BiGa2SbSe8 (space group No. 65) by HSE06 -> average volume per atom 26.5 Å³ per atom
IrRhMo2 (space group No. 47) by LDA -> average volume per atom 14.2 Å³ per atom